Computed values

Calculations on Al(CH3)2 adsorbed on Al-terminated Al3Ta(110) precovered with 8.6 CH3 per nm² (1.4 nm² cell) with rev-vdW-DF2 (remark: the surface itself rearranges; the layer rearranges into a lower form than its reference; an adsorbed state may be short-lived; the layer has a lower arrangement that the search missed) yield a shortest bond from adsorbate Al to surface Ta of 2.84 Å, a shortest bond from adsorbate Al to surface Al of 2.91 Å, a longest Al-C bond length within the adsorbate of 2.02 Å and a C-H bond length within the adsorbate of 1.10 Å.